{"compound": "B4AsP3", "space_group": "P-43m", "method": "WC", "E_form [eV atom⁻¹]": -0.3}
{"compound": "orthorhombic Zr2TiPt4Si4", "space_group": "Immm", "method": "LAK", "remark": "doubtful: it includes the strain energy of another functional's geometry", "E_form [eV atom⁻¹]": -0.9}
{"compound": "tetragonal NiZnAs", "space_group": "P4/nmm", "method": "DFT (LDA)", "remark": "doubtful: it includes the strain energy of another functional's geometry", "E_form [eV atom⁻¹]": -0.2}
{"compound": "trigonal Sc4C2F3", "space_group": "P-3m1", "system": "nanosheet, 1 layer thick", "method": "DFT-r2SCAN", "remark": "doubtful: it includes the strain energy of another functional's geometry", "E_form [eV atom⁻¹]": -2.3}
{"compound": "Sr4Pt2Cd6Al5Ga3", "space_group": "Fmm2", "method": "DFT-r2SCAN", "E_form [eV atom⁻¹]": -0.4}
{"compound": "orthorhombic La4PtPd3", "space_group": "Pmm2", "method": "rMS-RPBEl", "remark": "doubtful: it includes the strain energy of another functional's geometry", "E_form [eV atom⁻¹]": -0.9}
{"compound": "YLuBiSbO8", "space_group": "C2", "method": "SevenNet-0 (machine-learned potential)", "E_form [eV atom⁻¹]": -2.2}
{"compound": "CdHgSeTe", "space_group": "Cm", "method": "DFT (LDA)", "remark": "doubtful: it includes the strain energy of another functional's geometry", "E_form [eV atom⁻¹]": -0.3}